Calculated properties

formula & space group & system & method & remark & result \\
\hline
near-interfacial V_O defect with one N atom added, a-SiO2 on a-InGaZnO4, model #2 & - & 2.3 Å into the a-InGaZnO4 from interface 1 & HISS & one site in one model; includes a wider rearrangement of the stack; not checked against measurements & binding energy with respect to atomic N (positive = exothermic binding), q = +1 → +1 4.63 eV; binding energy with respect to atomic N (positive = exothermic binding), q = 0 → 0 4.36 eV \\
TiN(100) (clean surface) & - & reaction [C6H5N]H* + HfCl4 → [C6H5N]HfCl3* + HCl at a full inhibitor layer of aniline (bound by aniline → C6H6N* + ½ H2; 4.5 per nm²), less one molecule per cell,, 1.78 nm² slab cell, gas phase at 10 Pa & transition-state theory on r2SCAN+rVV10 & not checked against measurements; from a constrained structure, not a true saddle; the products lie above the transition state; with estimated vibrations & log10 of the pre-exponential factor for the reaction from the adsorbed state in s⁻¹ at 250 °C 13.1; log10 of the rate constant from the adsorbed state in s⁻¹ at 250 °C 1.9 \\
β-Si3N4(0001) with 6.0 × 10¹⁴ OH/cm² and 6.0 × 10¹⁴ NH/cm² & - & etch step (*N)2(*NH)SiF + HF(g) → (*N)2SiF2···*NH2 (HF adding across the Si-N back bond (to *NH), with a neighbouring group of the surface as the proton's relay), 1.50 nm² surface cell & transition-state theory on HSE06-D3(BJ)//r2SCAN+rVV10 & r2SCAN+rVV10 missed its lab check on barriers; the surface is metastable, as it has a lower form & common logarithm of the rate in s⁻¹ per empty site for crossing the barrier from the gas at 1 Torr and 25 °C -11.9; common logarithm of the rate in s⁻¹ per empty site for crossing the barrier from the gas at 1 Torr and 250 °C -6.0; common logarithm of the rate in s⁻¹ per empty site for crossing the barrier from the gas at 1 Torr and 600 °C -2.8; log₁₀[k(25 °C)/s⁻¹] for reaction from the adsorbed complex -9.6; log₁₀[k(250 °C)/s⁻¹] for reaction from the adsorbed complex -0.3; log₁₀[k(600 °C)/s⁻¹] for reaction from the adsorbed complex 4.5 \\
silicon (001) with a three-layer germanium overlayer and a clean (2×1) surface & - & reaction SiH2Cl2(g) → SiHCl2* + H* (dissociative adsorption) at the two atoms of one dimer (bare Ge and bare Ge), 2.36 nm² surface cell & HSE06-D3(BJ)//r2SCAN+rVV10 & r2SCAN+rVV10 missed its lab check on barriers & energy barrier measured from the adsorbed state 0.62 eV; apparent activation energy (TS relative to the separated reactants) 0.07 eV; backward reaction barrier 1.88 eV; E_a,overall (largest energy increase from any state to a later one) 0.62 eV \\
corundum (Al2O3) & - & Mg_Al–H_i complex, q = 0 & r2SCAN & - & Bader charge of one Al atom 4.3 Å from the defect center 2.51 e; Bader charge of one O atom 4.7 Å from the defect center -1.68 e; Bader charge of one O atom 5.0 Å from the defect center -1.67 e \\
ZnO (space group P63mc) doped with 2.6×10²¹ cm⁻³ Ca (6.25% of the Zn sublattice) & - & neutral dopants arranged periodically, fixed undoped r2SCAN cell, without spin-orbit interaction & r2SCAN & not checked against measurements & free carriers per dopant in the host bands 0.00 \\
h-BN & P63/mmc & Hf on B's site & r2SCAN+rVV10 with HSE06 band edges & spin-orbit coupling matters here, and is left out; less sure for a partly filled d or f shell; the host's gap may be too narrow; this method missed its lab check & (0/+1) thermodynamic transition level above the valence band edge 3.86 eV; (0/+1) thermodynamic transition level below the conduction band edge 1.66 eV; (-1/0) thermodynamic transition level above the valence band edge 4.68 eV; (-1/0) thermodynamic transition level below the conduction band edge 0.83 eV \\
two-atom system of uncharged Mg and Zr in free space & - & state: lowest found, energy reference: free atoms & scalar-relativistic CCSD(T) & not checked against measurements; less sure, as one determinant describes the pair poorly & interatomic potential energy U(r) at r = 2.4 Å 0.822 eV \\